First-principles data

We ran r²SCAN ΔSCF on r²SCAN+rVV10 geometries on a C atom (bonded to 3 H and C; one of 3 alike) of gaseous triethoxoantimony (Sb(OEt)3) (molecule in isolation) (remark: its lab check passed, but lacked some of these elements) and found that its core-level C 1s binding energy (from the vacuum level, calibrated to one measured line) is 290.44 eV, its core-level C 1s binding-energy shift (relative to C bonded to 4 H in gaseous CH4) is -0.40 eV, its initial-state part of the C 1s shift (relative to C bonded to 4 H in gaseous CH4) is 0.24 eV and its final-state (screening) part of the C 1s shift (relative to C bonded to 4 H in gaseous CH4) is -0.64 eV.

When a C atom (in C6H16HfN2; bonded to 2 H, N and C; C-N 1.49 Å, C-C 1.53 Å) of the adsorbed product of the step O-H* + O-Hf(NEtMe)3* → (O)2Hf(NEtMe)2* + HNEtMe (earlier: Hf(NEtMe)4 binds at O-H and loses NEtMe as HNEtMe) on hydroxylated (-111) surface of monoclinic HfO2 with 2.3 terminal and 2.3 bridging OH groups per nm² (adsorbed at an areal density of 0.76/nm²) is calculated with PBEsol ΔSCF on r²SCAN+rVV10 geometries (remark: its lab check passed, but had no case like this; the product may have lower forms), the core-level C 1s binding energy (from the vacuum level of the adsorbate-free surface, calibrated to one measured line) is 289.89 eV.